Computed values

reaction Ir(C2H4)2(acac)* → Ir(C2H4)(acac)* + C2H4* on Ir(111) precovered with 23.0 B per nm², 1.61 nm² cell, acac: acetylacetonate; r2SCAN+rVV10//rev-vdW-DF2 (remark: the same calculation in rev-vdW-DF2 missed its lab check on clean surfaces' barriers; the layer has a lower arrangement that the search missed; the search may have missed a lower arrangement of the layer; DFT didn't follow the whole path); energy barrier for the surface reaction from the adsorbed initial state: 1.11 eV; apparent activation barrier, referenced to the gas-phase reactant: -1.83 eV
SiH2CH3* → SiHCH3* + H* on Si-terminated HfSi(210) (b < c < a); RPBE//rev-vdW-DF2; energy barrier for the surface reaction from the adsorbed initial state: 0.30 eV
the reaction Cu(dmap)* → Cu(CH3N(CH3)CH2C(CH3)O)* + H* on Al/Cu-terminated θ-CuAl2(101), dmap: 1-dimethylamino-2-propoxide; RPBE//rev-vdW-DF2 (remark: the barrier may be too low, as DFT didn't follow the whole path); energy barrier for the surface reaction from the adsorbed initial state: 1.73 eV
the reaction RhCl(CO)* → RhCl* + CO* on Rh(100); rev-vdW-DF2 (remark: this method missed its lab check); energy barrier for the surface reaction from the adsorbed initial state: 0.39 eV